Simulation summary

gadolinium gold tin silicide (Gd3Au6Sn3Si2) (Pmmn) by PBE+U -> net magnetization 0.00 μ_B/atom
cadmium tin oxide (CdSnO2) (P4mm) by MACE-MPA-0 (machine-learned potential) (remark: doubtful: it includes the strain energy of another functional's geometry) -> formation energy -1.11 eV atom⁻¹
intermetallic FeCoNi2 (F-43m) by optB88-vdW -> density of states N(E) averaged over approximately EF ± 0.2 eV 1.173 states/eV per atom, mean carrier speed at the Fermi energy 2.125 10⁵ m/s, spin polarization near EF -70.32 %, max. atomic spin moment ms 2.664 μ_B
RuNi (R-3m), +2% biaxial strain in the (0001) plane by DFT-PBE -> density of states N(E) averaged over approximately EF ± 0.2 eV 1.457 states/eV per atom, energy relative to the unstrained structure 15.71 meV per atom, average in-plane normal stress (+ tensile, − compressive) 9.798 GPa
cesium indium aluminum hydride (Cs2InAlH6) (Fm-3m) by DFT-PBEsol -> formation energy -0.15 eV atom⁻¹
barium lead titanium oxide (Ba4PbTi5O15) (P4/mmm), -1% [110] uniaxial strain by DFT-r2SCAN -> effective mass of electrons 0.66 m_e
YLuGaN3 (P3m1) by PET-OMAD-S (machine-learned potential) -> elastic tensor component C44 65.63 GPa, Poisson's ratio (Voigt–Reuss–Hill average) 0.368, speed of sound (longitudinal, polycrystalline) 5.389 km s⁻¹, polycrystalline transverse sound velocity 2.466 km s⁻¹, Debye temperature derived from elastic moduli 360.0 K
Sc2ZnO4 (Fd-3m) by DFT-PBE (remark: without LO-TO splitting) -> highest phonon wavenumber at q = 0 (without LO–TO splitting) 603 1/cm
intermetallic IrCo (R-3m) by DFT-PBE -> density of states N(E) averaged over approximately EF ± 0.4 eV 1.265 states/eV per atom, max. atomic spin moment ms 1.500 μ_B
intermetallic Fe3Co2 (I4/mmm), (001) biaxial strain, ε = +2.25% by revPBE -> net magnetization 2.28 μ_B/atom
iron platinum germanide (Fe6PtGe) (P4/mmm), -2.4% [001] uniaxial strain by SevenNet-l3i5 (machine-learned potential) (remark: doubtful: it relaxed to a cell whose proportions differ from the given one's by over 8%) -> volume 12.8 Å3/atom
titanium niobium nitride (TiNbN2) (P-6m2) by DFT (LDA) -> density of states N(E) averaged over approximately EF ± 0.2 eV 0.470 states/eV per atom, mean carrier speed at the Fermi energy 3.608 10⁵ m/s